[scalar-relativistic MP2] an isolated pair of neutral Na and Hf atoms, lowest electronic state found, relative to the separate atoms (remark: not checked against measurements): interatomic potential at 0.25 Å = 7561.7 eV, interatomic potential at 0.3 Å = 4840.6 eV, interatomic potential at 0.35 Å = 3201.7 eV, interatomic potential at 0.4 Å = 2206.9 eV, interatomic potential at 0.45 Å = 1572.1 eV, interatomic potential at 0.5 Å = 1142.7 eV
[scalar-relativistic ωB97M-V] two-atom system of uncharged Te and Tl in free space, pair energy minus the sum of the isolated-atom energies, lowest state found (remark: not checked against measurements): interatomic potential at 0.4 Å = 9006.7 eV, interatomic potential at 0.45 Å = 6320.8 eV, interatomic potential at 0.5 Å = 4595.4 eV, interatomic potential at 0.6 Å = 2591.4 eV, interatomic potential at 0.7 Å = 1508.6 eV, interatomic potential at 0.8 Å = 914.4 eV
[scalar-relativistic r²SCAN] two-atom system of uncharged Cd and Ba in free space, pair energy minus the sum of the isolated-atom energies, lowest state found (remark: not checked against measurements): interatomic potential at 0.35 Å = 9647.5 eV, interatomic potential at 0.4 Å = 6740.1 eV, interatomic potential at 0.45 Å = 4859.9 eV, interatomic potential at 0.5 Å = 3583.8 eV, interatomic potential at 0.6 Å = 2002.9 eV, interatomic potential at 0.7 Å = 1175.4 eV
[scalar-relativistic LDA] two-atom system of uncharged N and Al in free space, pair energy minus the sum of the isolated-atom energies, lowest state found (remark: not checked against measurements): interatomic potential at 1.3 Å = 1.017 eV, interatomic potential at 1.4 Å = -1.303 eV, interatomic potential at 1.5 Å = -2.491 eV
[scalar-relativistic r²SCAN] two-atom system of uncharged Ru and Cd in free space, pair energy minus the sum of the isolated-atom energies, lowest state found (remark: not checked against measurements): interatomic potential at 0.8 Å = 581.5 eV, interatomic potential at 0.9 Å = 352.4 eV, interatomic potential at 1 Å = 222.9 eV, interatomic potential at 1.1 Å = 145.2 eV, interatomic potential at 1.2 Å = 95.58 eV, interatomic potential at 1.3 Å = 62.92 eV
[scalar-relativistic PBE0] two-atom system of uncharged B and Fe in free space, pair energy minus the sum of the isolated-atom energies, lowest state found (remark: not checked against measurements): interatomic potential at 1.4 Å = -0.827 eV, interatomic potential at 1.5 Å = -1.702 eV
[scalar-relativistic LDA] two-atom system of uncharged Cl and Rb in free space, pair energy minus the sum of the isolated-atom energies, lowest state found (remark: not checked against measurements): interatomic potential at 0.2 Å = 11491.1 eV, interatomic potential at 0.25 Å = 7032.1 eV, interatomic potential at 0.3 Å = 4580.5 eV, interatomic potential at 0.35 Å = 3159.1 eV, interatomic potential at 0.4 Å = 2280.4 eV, interatomic potential at 0.45 Å = 1666.9 eV
[scalar-relativistic Hartree-Fock] an isolated pair of neutral Cd and W atoms, lowest electronic state found, relative to the separate atoms (remark: not checked against measurements; lacks spin-orbit coupling, which matters here): interatomic potential at 1.1 Å = 171.6 eV, interatomic potential at 1.2 Å = 113.3 eV, interatomic potential at 1.3 Å = 76.58 eV, interatomic potential at 1.4 Å = 52.63 eV, interatomic potential at 1.5 Å = 36.43 eV, interatomic potential at 1.6 Å = 25.62 eV
[scalar-relativistic CCSD(T)] two-atom system of uncharged Mg and Si in free space, pair energy minus the sum of the isolated-atom energies, lowest state found (remark: not checked against measurements): interatomic potential at 1.4 Å = 13.07 eV, interatomic potential at 1.5 Å = 9.474 eV, interatomic potential at 1.6 Å = 6.555 eV, interatomic potential at 1.8 Å = 2.636 eV, interatomic potential at 2 Å = 0.539 eV, interatomic potential at 2.2 Å = -0.453 eV
[scalar-relativistic Hartree-Fock] two-atom system of uncharged Cu and Ru in free space, pair energy minus the sum of the isolated-atom energies, lowest state found (remark: not checked against measurements): interatomic potential at 1.3 Å = 34.04 eV, interatomic potential at 1.4 Å = 23.10 eV, interatomic potential at 1.5 Å = 15.41 eV, interatomic potential at 1.6 Å = 10.29 eV, interatomic potential at 1.8 Å = 4.572 eV, interatomic potential at 2 Å = 1.872 eV
[scalar-relativistic LDA] two-atom system of uncharged In and Cs in free space, pair energy minus the sum of the isolated-atom energies, lowest state found (remark: not checked against measurements): interatomic potential at 2.4 Å = 1.334 eV, interatomic potential at 2.6 Å = 0.247 eV, interatomic potential at 2.8 Å = -0.293 eV, interatomic potential at 3 Å = -0.522 eV
[scalar-relativistic LDA] two-atom system of uncharged C and Cu in free space, pair energy minus the sum of the isolated-atom energies, lowest state found (remark: not checked against measurements): interatomic potential at 1.5 Å = -2.896 eV